DFT results

Q: What does r2SCAN+rVV10 give for LaPt (P-6m2)?
A: The density is 10.21 g/cc, the formation energy with respect to competing phases is 269 meV atom⁻¹, the E_coh is 6.14 eV per atom and the density of states at the Fermi level is 1.19 per eV per atom.

Q: What does DFT-r2SCAN give for MgZnCr2O8 (C2/m)?
A: The density is 3.71 g/cc, the formation energy with respect to competing phases is 0 meV atom⁻¹ and the E_coh is 4.77 eV per atom.

Task: estimate the r2SCAN+rVV10 result for orthorhombic antiperovskite Ba3GeO.
Answer: density 5.45 g/cc, formation energy with respect to competing phases -34 meV atom⁻¹ and E_coh 4.28 eV per atom

Q: What does DFT-r2SCAN give for TbThAl4 (F-43m)?
A: The density is 6.58 g/cc, the formation energy with respect to competing phases is 35 meV atom⁻¹ and the density of states at the Fermi level is 0.30 per eV per atom.

Q: What does DFT-r2SCAN give for LaPtGe (Pnma) (no spin)?
A: The density is 10.32 g/cc, the E_coh is 5.64 eV per atom and the density of states at the Fermi level is 0.756 per eV per atom.

Q: What does DFT-r2SCAN give for Sc2Ir3Si (P63/mmc)?
A: The density is 12.13 g/cc, the formation energy with respect to competing phases is 17 meV atom⁻¹, the E_coh is 6.74 eV per atom and the density of states at the Fermi level is 0.50 per eV per atom.

Task: estimate the DFT-r2SCAN result for orthorhombic Ni2Si.
Answer: density 7.56 g/cc, formation energy with respect to competing phases -46 meV atom⁻¹, E_coh 5.19 eV per atom and density of states at the Fermi level 0.47 per eV per atom
When it is measured, the density is 7.23 g/cm³ (orthorhombic).

Task: estimate the DFT-r2SCAN result for Hf2VIr3 (R-3m).
Answer: density 16.71 g/cc, formation energy with respect to competing phases 37 meV atom⁻¹, E_coh 7.33 eV per atom and density of states at the Fermi level 0.78 per eV per atom

Task: estimate the DFT-r2SCAN result for Zr3Nb2Ga4 (P63/mcm).
Answer: density 7.53 g/cc, formation energy with respect to competing phases 39 meV atom⁻¹, E_coh 5.17 eV per atom and density of states at the Fermi level 0.61 per eV per atom

Task: estimate the r2SCAN+rVV10 result for CdTh(AsO4)2 (I-4).
Answer: density 7.07 g/cc and E_coh 5.24 eV per atom
Measurements on Cd0.5Th0.5AsO4 (alloy, zircon, I41/amd) find a density of 6.287 g/cm³ (X-ray density from lattice constants).

Task: estimate the DFT-r2SCAN result for NpGe3 (P4/mmm).
Answer: density 9.83 g/cc, formation energy with respect to competing phases 31 meV atom⁻¹, E_coh 4.35 eV per atom and density of states at the Fermi level 0.63 per eV per atom

Task: estimate the BEEF-vdW result for NiBe4Al (F-43m).
Answer: density 3.67 g/cc and density of states at the Fermi level 0.22 per eV per atom

Task: estimate the DFT-r2SCAN result for ZnSnF4 (P-1).
Answer: density 5.28 g/cc, formation energy with respect to competing phases 17 meV atom⁻¹ and E_coh 3.85 eV per atom

Task: estimate the DFT-r2SCAN result for LaMgNi (P-62m).
Answer: density 5.53 g/cc, formation energy with respect to competing phases 12 meV atom⁻¹, E_coh 3.65 eV per atom and density of states at the Fermi level 0.77 per eV per atom

Task: estimate the vdW-DF-cx result for Li2TiCl6 (C2/m).
Answer: density 2.36 g/cc

Task: estimate the DFT-r2SCAN result for Y2B2Br (P-6m2).
Answer: density 5.56 g/cc, E_coh 5.32 eV per atom and density of states at the Fermi level 0.323 per eV per atom

Task: estimate the DFT-r2SCAN result for BaBeSiO4 (P63).
Answer: density 4.36 g/cc, formation energy with respect to competing phases -15 meV atom⁻¹ and E_coh 6.31 eV per atom

Q: What does r2SCAN+rVV10 give for CaYCuI6 (C2)?
A: The density is 4.28 g/cc and the E_coh is 3.45 eV per atom.

Q: What does DFT-r2SCAN give for Hf2CoGa8 (P4/mmm)?
A: The density is 9.15 g/cc, the formation energy with respect to competing phases is 11 meV atom⁻¹, the E_coh is 4.01 eV per atom and the density of states at the Fermi level is 0.36 per eV per atom.

Task: estimate the DFT-r2SCAN result for Ca2Sb2O7 (Imma).
Answer: density 5.17 g/cc, formation energy with respect to competing phases -81 meV atom⁻¹ and E_coh 5.01 eV per atom

Q: What does DFT-r2SCAN give for Ti2Cd4N (P-3m1)?
A: The density is 7.82 g/cc, the formation energy with respect to competing phases is 1 meV atom⁻¹, the E_coh is 3.28 eV per atom and the density of states at the Fermi level is 0.36 per eV per atom.

Task: estimate the DFT-PBEsol result for AcAl11GeO17N2 (Cmc21).
Answer: density 4.93 g/cc

Q: What does DFT-PBE give for NiAs-type TiS?
A: The density is 4.47 g/cc, the formation energy with respect to competing phases is 49 meV atom⁻¹, the E_coh is 5.61 eV per atom and the density of states at the Fermi level is 0.70 per eV per atom.
In experiments on TiS (P63/mmc), the density is 4.46 g/cm³ (hexagonal, theoretical density).

Q: What does DFT-r2SCAN give for Ca2MgO2Br2 (I4/mmm)?
A: The density is 3.67 g/cc, the formation energy with respect to competing phases is 66 meV atom⁻¹ and the E_coh is 4.73 eV per atom.